Computed values

## BaNaMg2In2 in P-3m1
vdW-DF-cx results
atomic volume: 30 Å^3/atom

## Ti4NbCu3 in P4/mmm, tetragonal
DFT (PBEsol) results
formation energy from the elements: 0.0 eV atom⁻¹